First-principles data

| Formula | Symmetry | Method | Result | experiment |
|---|---|---|---|---|
| BAsO3 | P21 | r2SCAN | energy of formation -1.89 eV per atom | - |
| NdEuAlO4 | #107 | a learned potential, at 300 K with vibrations, on a structure that the potential relaxed and DFT didn't | volume at 300 K with vibrations by a learned potential 12.24 Å³ per atom | - |
| TcRh3 | #164 | r2SCAN | energy of formation -0.05 eV per atom | - |
| Tl2HfF6 | #225 | r2SCAN, of the electrons alone, at long wavelengths | refractive index 1.633; birefringence 0.000 | - |
| NaGaTeSe | #9 | r2SCAN | density 4.18 g/cm³; energy above competing phases 9 meV/atom; cohesive energy 3.04 eV/atom | - |
| BaBiPo3 | P4/nmm | r2SCAN+rVV10 | density 8.41 g/cm³; energy above competing phases 23 meV/atom; cohesive energy 3.22 eV/atom; states at Fermi level 0.30 per eV per atom | - |
| GaMoO4 | #12 | HSE06 | calculated least direct gap 2.16 eV | - |
| Zr3Tl | #221 | r2SCAN | calculated band gap 0.00 eV | Zr3Tl (A15, Pm-3n): band gap 0 eV (a metal, no gap) |